Computed values

reaction Ir(EtCp)(CO)2* + O* → Ir(cyclo[C(CHCH3)CHCHCHCH])(CO)2* + OH* on Ir(111) precovered with 7.4 O per nm², supercell area of 1.61 nm² by harmonic transition-state theory on r²SCAN+rVV10//rev-vdW-DF2 (remark: the same calculation in rev-vdW-DF2 missed its lab check on clean surfaces' barriers; may be too fast, as any rise to the separated fragments isn't counted) => log10(k$_f$/s⁻¹) at 200 °C, per site at unit coverages 2.1, log10(k$_f$/s⁻¹) at 300 °C, per site at unit coverages 3.9, log10(k$_f$/s⁻¹) at 400 °C, per site at unit coverages 5.3
H abstraction, Mo((CH$_3$)$_3$CN)2(N(CH$_3$)$_2$)2(ads) → Mo((CH$_3$)$_3$CN)2(CH$_3$NCH$_2$)(N(CH$_3$)$_2$)(ads) + H(ads), on Mo(110) with 14.3 Al atoms/nm² preadsorbed, supercell area of 1.75 nm² by harmonic transition-state theory on RPBE//rev-vdW-DF2 (remark: may be too fast, as any rise to the separated fragments isn't counted; the reactant is unbound in this method, so this means little) => log10(k$_f$/s⁻¹) at 200 °C 2.0, log10(k$_f$/s⁻¹) at 300 °C 4.0, log10(k$_f$/s⁻¹) at 400 °C 5.4
formation of 2 NH$_2$* from N$_2$H$_4$* on Rh(111) at a precoverage of 9.9 CO nm⁻², supercell area of 1.01 nm² by harmonic transition-state theory on optB88-vdW//rev-vdW-DF2 (remark: the same calculation in rev-vdW-DF2 missed its lab check on clean surfaces' barriers) => log10(k$_f$/s⁻¹) at 200 °C 3.2, log10(k$_f$/s⁻¹) at 300 °C 5.1, log10(k$_f$/s⁻¹) at 400 °C 6.4, common logarithm of the rate constant of the back reaction in s⁻¹ per site, at 300 °C and unit coverages 1.5
elementary step SiH$_2$F$_2$* → SiHF$_2$* + H* on the Si-terminated ZrSi$_2$(021) surface, axes c < a < b by harmonic transition-state theory on rev-vdW-DF2 (remark: this method missed its lab check on barriers; DFT didn't follow the whole path) => log10(k$_f$/s⁻¹) at 200 °C 9.8, log10(k$_f$/s⁻¹) at 300 °C 10.1, log10(k$_f$/s⁻¹) at 400 °C 10.4, common logarithm of the rate constant of the back reaction in s⁻¹ per site, at 300 °C and unit coverages 0.9, base-10 logarithm of the reactive sticking coefficient at 300 °C -3.1
reaction RuCp2* → Ru(Cp)* + (Cp)* on Al-terminated RuAl(100) precovered with 14.9 Al per nm², supercell area of 1.61 nm² by harmonic transition-state theory on RPBE//rev-vdW-DF2 (remark: the layer is metastable; DFT didn't follow the whole path; may be too fast, as any rise to the separated fragments isn't counted; the reactant is unbound in this method, so this means little) => log10(k$_f$/s⁻¹) at 200 °C 12.0, log10(k$_f$/s⁻¹) at 300 °C 12.2, log10(k$_f$/s⁻¹) at 400 °C 12.3
the reaction CH3F* → CH3* + F* on Al-terminated D023-ZrAl3(110) by harmonic transition-state theory on optB88-vdW//rev-vdW-DF2 (remark: the same calculation in rev-vdW-DF2 missed its lab check on barriers) => log10(k$_f$/s⁻¹) at 200 °C 9.2, log10(k$_f$/s⁻¹) at 300 °C 9.9, log10(k$_f$/s⁻¹) at 400 °C 10.4, common logarithm of the rate constant of the back reaction in s⁻¹ per site, at 300 °C and unit coverages -12.2, base-10 logarithm of the reactive sticking coefficient at 300 °C -2.2
reaction SiCl4* → SiCl3* + Cl* on Si-terminated IrSi(011) (axes b < a < c) precovered with 3.8 PF3 per nm², supercell area of 1.57 nm² by harmonic transition-state theory on r²SCAN+rVV10//rev-vdW-DF2 (remark: the same calculation in rev-vdW-DF2 missed its lab check on clean surfaces' barriers; may be too fast, as any rise to the separated fragments isn't counted) => log10(k$_f$/s⁻¹) at 200 °C -4.0, log10(k$_f$/s⁻¹) at 300 °C -1.2, log10(k$_f$/s⁻¹) at 400 °C 0.8, log10(reaction probability per collision from the gas) at 300 °C, site blocking by the layer ignored -13.0
the reaction CH3CH(CH3)NCHCH3* → CH3CH(CH3)NCCH3* + H* on Al/Cu-terminated θ-CuAl2(101) by harmonic transition-state theory on RPBE//rev-vdW-DF2 => log10(k$_f$/s⁻¹) at 200 °C 6.4, log10(k$_f$/s⁻¹) at 300 °C 7.6, log10(k$_f$/s⁻¹) at 400 °C 8.5, common logarithm of the rate constant of the back reaction in s⁻¹ per site, at 300 °C and unit coverages 6.2, base-10 logarithm of the reactive sticking coefficient at 300 °C -11.4
the reaction CH3C(N)NCH2O* + O* → CH3C(N)NCHO* + OH* on Cu(111) by harmonic transition-state theory on RPBE//rev-vdW-DF2 => log10(k$_f$/s⁻¹) at 200 °C, per site at unit coverages 5.0, log10(k$_f$/s⁻¹) at 300 °C, per site at unit coverages 6.4, log10(k$_f$/s⁻¹) at 400 °C, per site at unit coverages 7.4, common logarithm of the rate constant of the back reaction in s⁻¹ per site, at 300 °C and unit coverages -4.5
the reaction Ni(EtCp)2* → Ni(EtCp)* + (EtCp)* on Al-terminated Ni2Al3(10-11) by harmonic transition-state theory on optB88-vdW//rev-vdW-DF2 (remark: the same calculation in rev-vdW-DF2 missed its lab check on barriers; DFT didn't follow the whole path; the saddle is mainly another motion than the bond's breaking) => log10(k$_f$/s⁻¹) at 200 °C 5.2, log10(k$_f$/s⁻¹) at 300 °C 6.7, log10(k$_f$/s⁻¹) at 400 °C 7.7, common logarithm of the rate constant of the back reaction in s⁻¹ per site, at 300 °C and unit coverages -21.8, base-10 logarithm of the reactive sticking coefficient at 300 °C 0.0
dmap release from adsorbed SiI$_2$OCH(CH$_2$N(CH$_3$)$_2$)(CH$_3$) to give adsorbed dmap and adsorbed SiI$_2$ on Ni/Si-terminated NiSi(010) (axes b < a < c), dmap: 1-dimethylamino-2-propoxide by harmonic transition-state theory on optB88-vdW//rev-vdW-DF2 (remark: the same calculation in rev-vdW-DF2 missed its lab check on barriers; the surface itself rearranges) => log10(k$_f$/s⁻¹) at 200 °C 8.5, log10(k$_f$/s⁻¹) at 300 °C 9.2, log10(k$_f$/s⁻¹) at 400 °C 9.7, common logarithm of the rate constant of the back reaction in s⁻¹ per site, at 300 °C and unit coverages 4.2
reaction SiH$_3$N(CH$_3$)$_2$* → N(CH$_3$)$_2$* + SiH$_3$* on Si-terminated TaSi$_2$(10$\bar{1}$2) whose surface already holds 7.9 CH$_3$ per nm², supercell area of 1.53 nm² by harmonic transition-state theory on rev-vdW-DF2 (remark: this method missed its lab check on clean surfaces' barriers; the surface itself rearranges; an adsorbed state may be short-lived; it may split as it lands; the layer has a lower arrangement that the search missed; the saddle has no imaginary mode on a rigid slab; the layer rearranges into a higher form than its reference, and a lower one may exist; may be too fast, as any rise to the separated fragments isn't counted) => log10(k$_f$/s⁻¹) at 200 °C -5.2, log10(k$_f$/s⁻¹) at 300 °C -2.6, log10(k$_f$/s⁻¹) at 400 °C -0.9
reaction Ti(N(CH3)2)3(Cp)* → Ti(cyclo[CCHCHCHCH])(N(CH3)2)3* + H* on Si-terminated C54-TiSi2(111) precovered with 8.8 Cl per nm², supercell area of 1.82 nm² by harmonic transition-state theory on r²SCAN+rVV10//rev-vdW-DF2 (remark: the same calculation in rev-vdW-DF2 missed its lab check on clean surfaces' barriers; the surface itself rearranges; the layer rearranges into a lower form than its reference; an adsorbed state may be short-lived; counts from the reactant's rearranged layer; the top may be too high, as its layer is in a higher form than the reactant's; may include a further rebuilding of the surface; may be too fast, as any rise to the separated fragments isn't counted) => log10(k$_f$/s⁻¹) at 200 °C -14.9, log10(k$_f$/s⁻¹) at 300 °C -9.8, log10(k$_f$/s⁻¹) at 400 °C -6.1
Langmuir–Hinshelwood step Al(N(CH$_3$)$_2$)2* + Ti(CH$_3$)Cl$_3$* → Al(N(CH$_3$)$_2$)2Cl* + Ti(CH$_3$)Cl$_2$* on the Al-terminated Al$_3$Ti(110) slab by harmonic transition-state theory on RPBE//rev-vdW-DF2 => log10(k$_f$/s⁻¹) at 200 °C, per site at unit coverages 3.9, log10(k$_f$/s⁻¹) at 300 °C, per site at unit coverages 5.4, log10(k$_f$/s⁻¹) at 400 °C, per site at unit coverages 6.5, common logarithm of the rate constant of the back reaction in s⁻¹ per site, at 300 °C and unit coverages 6.3
reaction Ni(CH2CHCH2)(Cp)* → Ni(Cp)* + CH2CHCH2* on Si-terminated NiSi2(111) precovered with 5.2 H per nm², supercell area of 1.15 nm² by harmonic transition-state theory on rev-vdW-DF2 (remark: this method missed its lab check on clean surfaces' barriers; the layer rearranges into a higher form than its reference, and a lower one may exist; DFT didn't follow the whole path; may be too fast, as any rise to the separated fragments isn't counted) => log10(k$_f$/s⁻¹) at 200 °C 8.5, log10(k$_f$/s⁻¹) at 300 °C 9.5, log10(k$_f$/s⁻¹) at 400 °C 10.2, log10(reaction probability per collision from the gas) at 300 °C, site blocking by the layer ignored 0.0
the reaction Ir(cyclo[CCHCHCHCH])(C2H4)2* → Ir(C2H4)2* + cyclo[CCHCHCHCH]* on Al/Ir-terminated IrAl(110) by harmonic transition-state theory on rev-vdW-DF2 (remark: this method missed its lab check on barriers; an adsorbate's ring lies on the surface, and has nearly left its metal) => log10(k$_f$/s⁻¹) at 200 °C 5.2, log10(k$_f$/s⁻¹) at 300 °C 6.8, log10(k$_f$/s⁻¹) at 400 °C 7.8
reaction Ru(dmpd)2* → Ru(CH3C(CH)CHC(CH2)CH3)(dmpd)* + H* on Ru(0001) precovered with 0.6 dmpd per nm², 1.59 nm² cell, dmpd: 2,4-dimethylpentadienyl by harmonic transition-state theory on rev-vdW-DF2 (remark: this method missed its lab check on clean surfaces' barriers; may be too fast, as any rise to the separated fragments isn't counted) => log10(k$_f$/s⁻¹) at 200 °C 12.4, log10(k$_f$/s⁻¹) at 300 °C 12.6, log10(k$_f$/s⁻¹) at 400 °C 12.7
surface reaction Hf(NH$_2$)F(ads) → Hf(HF)(NH)(ads) on HfN(100) with Hf/N termination by harmonic transition-state theory on rev-vdW-DF2 (remark: this method missed its lab check on barriers; the path's real top is probably higher; probably too high; only an estimate, as no saddle converged; a reactant or product has no intact minimum) => log10(k$_f$/s⁻¹) at 200 °C -14.8, log10(k$_f$/s⁻¹) at 300 °C -9.6, log10(k$_f$/s⁻¹) at 400 °C -5.9
surface reaction SiH$_3$Cl_ads → SiH$_2$Cl_ads + H_ads on Ti$_5$Si$_3$(0001), Si/Ti termination by harmonic transition-state theory on optB88-vdW//rev-vdW-DF2 (remark: the same calculation in rev-vdW-DF2 missed its lab check on barriers; the program warned about an electronic state; the saddle has no imaginary mode on a rigid slab; the barrier may be too low, as DFT didn't follow the whole path; it probably has a faster way to split) => log10(k$_f$/s⁻¹) at 200 °C 9.5, log10(k$_f$/s⁻¹) at 300 °C 10.1, log10(k$_f$/s⁻¹) at 400 °C 10.5, common logarithm of the rate constant of the back reaction in s⁻¹ per site, at 300 °C and unit coverages 0.7
the reaction MoCl4* → MoCl3* + Cl* on Si-terminated tetragonal MoSi2(112) precovered with 16.9 Si per nm², 1.24 nm² cell by harmonic transition-state theory on RPBE//rev-vdW-DF2 (remark: the surface itself rearranges; the layer rearranges into a lower form than its reference; the layer has a lower arrangement that the search missed; counts from the reactant's rearranged layer; the barrier may be too low, as DFT didn't follow the whole path; may be too fast, as any rise to the separated fragments isn't counted) => log10(k$_f$/s⁻¹) at 200 °C 11.5, log10(k$_f$/s⁻¹) at 300 °C 11.8, log10(k$_f$/s⁻¹) at 400 °C 12.0
Pt(111) surface reaction cyclo[CH$_2$CH$_2$CH$_2$CHCH$_2$CH$_2$CHCH]* → 1,5-cyclooctadiene* + H*, cod: 1,5-cyclooctadiene by harmonic transition-state theory on optB88-vdW//rev-vdW-DF2 (remark: the same calculation in rev-vdW-DF2 missed its lab check on barriers) => log10(k$_f$/s⁻¹) at 200 °C 5.2, log10(k$_f$/s⁻¹) at 300 °C 6.7, log10(k$_f$/s⁻¹) at 400 °C 7.8, common logarithm of the rate constant of the back reaction in s⁻¹ per site, at 300 °C and unit coverages 6.2
CH$_3$N(CH)CH$_2$* dissociation to CH$_3$NCH$_2$* + CH* on NiAl(100)-Al by harmonic transition-state theory on optB88-vdW//rev-vdW-DF2 (remark: the same calculation in rev-vdW-DF2 missed its lab check on barriers) => log10(k$_f$/s⁻¹) at 200 °C 3.5, log10(k$_f$/s⁻¹) at 300 °C 5.4, log10(k$_f$/s⁻¹) at 400 °C 6.7, common logarithm of the rate constant of the back reaction in s⁻¹ per site, at 300 °C and unit coverages -1.3
surface reaction AlCl₃(ads) → AlCl₂(ads) + Cl(ads) on Al/Sc-terminated Al₃Sc(111) initially covered with 7.7 Br adatoms per nm², 1.16 nm² cell by harmonic transition-state theory on RPBE//rev-vdW-DF2 (remark: the saddle has no imaginary mode on a rigid slab; may be too fast, as any rise to the separated fragments isn't counted) => log10(k$_f$/s⁻¹) at 200 °C -12.5, log10(k$_f$/s⁻¹) at 300 °C -8.3, log10(k$_f$/s⁻¹) at 400 °C -5.3, log10(reaction probability per collision from the gas) at 300 °C, site blocking by the layer ignored -25.5
reaction SiH$_2$I$_2$* → SiHI$_2$* + H* on Si-terminated CoSi$_2$(111) precovered with 3.4 acac per nm², 1.49 nm² cell, acac: acetylacetonate by harmonic transition-state theory on RPBE//rev-vdW-DF2 (remark: the surface itself rearranges; the layer rearranges into a lower form than its reference; the layer has a lower arrangement that the search missed; counts from the reactant's rearranged layer; the top may be too high, as its layer is in a higher form than the reactant's; the reactant is unbound in this method, so this means little) => log10(k$_f$/s⁻¹) at 200 °C -10.6, log10(k$_f$/s⁻¹) at 300 °C -6.6, log10(k$_f$/s⁻¹) at 400 °C -3.8